Formula & Case & Theory & Remark & Common logarithm of the reaction probability per surface collision from the gas phase at 300 °C, layer blocking not included \\
\hline
H$_{2}$_ads → 2 H_ads on Ir(211) (preadsorbed Cp, 2.2 nm⁻²) & A = 1.82 nm² & harmonic transition-state theory on RPBE//rev-vdW-DF2 & any barrier to entering the layer is left out; the saddle is mainly another motion than the bond's breaking & -3.0 \\
the reaction Ni(tmeda)Cl2* → Ni(tmeda)Cl* + Cl* on Al/Ni-terminated NiAl(110) precovered with 6.1 Cl per nm² & 1.64 nm² cell, tmeda: tetramethylethylenediamine & harmonic transition-state theory on r2SCAN+rVV10//rev-vdW-DF2 & the same calculation in rev-vdW-DF2 missed its lab check on clean surfaces' barriers; the barrier may be too high, as the path starts above the reactants' lowest state; the layer rearranges into a higher form than its reference, and a lower one may exist; the search may have missed a lower arrangement of the layer; any barrier to entering the layer is left out; no saddle was found on the path; may be too fast, as any rise to the separated fragments isn't counted; may be bound too weakly, as this method favours another spin & 0.0 \\
reaction Ni(EtCp)2* → Ni(EtCp)* + (EtCp)* on Ni/Si-terminated NiSi(111) precovered with 2.6 N(CH3)2 per nm² & A = 1.54 nm² & harmonic transition-state theory on rev-vdW-DF2 & this method missed its lab check on clean surfaces' barriers; a lower path may have been missed; any barrier to entering the layer is left out; only an estimate, as no saddle converged; may be too fast, as any rise to the separated fragments isn't counted & -6.8 \\
the reaction H2O* → OH* + H* on Ru(0001) precovered with 1.9 (MeCp) per nm² & 1.59 nm² cell & harmonic transition-state theory on RPBE//rev-vdW-DF2 & any barrier to entering the layer is left out & -7.7 \\